Formula  Symmetry  System  Method  Result
PtMo2Se2Te4  P-6m2  +2% biaxial strain in the (0001) plane, other dimensions held  rev-vdW-DF2  near-Fermi-level density of states (DOS, window half-width ≈ 0.2 eV) 0.391 states/eV per atom; strain energy E_s 7.415 meV per atom; average in-plane stress (σ_xx + σ_yy)/2 (tensile > 0) 2.462 GPa
barium gallate (BaGa2O4)  Pnma, No. 62  -  PBEsol  conduction-band effective mass 0.31 m_e
NiMgAs  F-43m, No. 216  -  AM05  computed bandgap energy 0.00 eV
CaSiS3  Pm-3m  -  r2SCAN  mean atomic volume 19.4 A^3/atom
VP2S6  R3, No. 146  -  r2SCAN+D3(BJ)  unit-cell parameter a 5.886 angstrom; lattice constant c 18.76 angstrom; theoretical density 2.702 g cm⁻³; average nearest-neighbor distance 2.067 angstrom
Sc2TiZnN  P4/mmm  -4.5% uniaxial strain along [001]  PET-OMat-S (machine-learned potential)  strain energy E_s 23.57 meV per atom; uniaxial stress (tension positive) -10.36 GPa
Ru6Pt6CuNi3  Fmm2, No. 42  -  r2SCAN  mean atomic volume 13.6 A^3/atom
Sr2NiO4  I4/mmm, No. 139  in the ferromagnetic phase  r2SCAN  near-Fermi-level density of states (DOS, window half-width ≈ 0.4 eV) 0.762 states/eV per atom; maximum spin magnetic moment on a single atom 0.401 Bohr magnetons